Calculated properties

[Co(H2O)6]²⁺ + C4H13N3 = [Co(C4H13N3)(H2O)3]²⁺ + 3 H2O (aqueous), ligand, in any protonation state: diethylenetriamine by r2SCAN-D4/SMD//B3LYP-D4 with no outer waters (remark: the same calculation in ωB97M-V/SMD missed its lab check; the method's mean absolute error on like measurements is 8.8 log units) -> binding constant expressed as log10 K at 25 °C 18.7
H⁻ formation from gaseous MoH(CO)2 by electron-induced ion-pair dissociation, leaving Mo(CO)2⁺ by CCSD(T)//ωB97X-D3(BJ) (remark: not checked against measurements; a large triples correction) -> thermodynamic threshold (T = 0 K) 8.91 eV
LaIr3 in R-3m, r2SCAN structure by HSE06 -> (ρ₀λ)_a, constant mean free path 17.3 ×10⁻¹⁶ Ω m², ρ₀λ product along c (constant mean free path approximation) 18.6 ×10⁻¹⁶ Ω m², constant-mean-free-path ρλ (harmonic mean over the three principal axes) 17.7 ×10⁻¹⁶ Ω m²
Ge-substituted wurtzite GaN (cation-site fraction 12.5%) with compensating cation vacancies (cation-site fraction 4.17%), stress-free, one quasi-random Ga40Ge6N48 cell, uniform polarization reversal through the layered hexagonal structure by r2SCAN+rVV10 (remark: this method missed its lab check; real films switch at far lower fields) -> intrinsic Ec from the steepest slope of the path (forward) 37.8 MV/cm, intrinsic Ec from the steepest slope of the path (backward) 36.5 MV/cm
ZB InP, gallium substitutional on phosphorus, net spin 1 μB at charge -1 and 0 μB at charge -2 by HSE06 (remark: such values missed their lab check) -> E_rel (q = -1, from the q = -2 geometry) 0.24 eV, Huang–Rhys factor in charge state -1, starting from the geometry of charge state -2 16, effective mode energy in charge state -1, one-dimensional -1/-2 configuration coordinate 14 meV, E_rel (q = -2, from the q = -1 geometry) 0.27 eV, Huang–Rhys factor in charge state -2, starting from the geometry of charge state -1 16, effective mode energy in charge state -2, one-dimensional -1/-2 configuration coordinate 16 meV
gas-phase reaction LaCl2(OEt) → LaCl2 + OEt by r2SCAN-D4//PBE0-D3(BJ) (remark: not checked against measurements) -> bond dissociation enthalpy, ΔH_298 466.8 kJ/mol
bare TiN(100), Si atom (bonded to O and 3 C) of intact adsorbed SiMe3(OMe), coverage 0.86 per nm² by RPBE ΔSCF on r2SCAN+rVV10 geometries (remark: its lab check passed, but had no case like this; the hole is probably overscreened in this small cell) -> silicon 2p3/2 electron binding energy below the Fermi level after calibration against a single experimental peak 102.70 eV
(Gd, F) co-doped rutile TiO2 with 1 Gd replacing Ti and 1 F replacing O in 8 formula units, lowest arrangement found, stress-free, space group P1, the ideal rutile cell's axes a ≤ b, single domain at 0 K and fixed strain by r2SCAN+rVV10 with PBEsol's Born charges and ε∞ (remark: this method missed its lab check; the cell is polar, so this may be a frozen ferroelectric's response; undoped rutile TiO2 comes out much too soft) -> ΔD/(ε0 ΔE) along c between E = ±1 MV/cm 65.4, induced polarization P_ind at E = 1 MV/cm (along c, stiffer polarity) 5.50 μC/cm², capacitive energy density on charging to 1 MV/cm along +c or −c, whichever is dielectrically stiffer 2.70 J/cm³, dielectric polarization induced by a c-axis bias of 1 MV/cm of the softer polarity 5.91 μC/cm², c-axis energy storage density (ESD) at 1 MV/cm for the softer polarity 2.99 J/cm³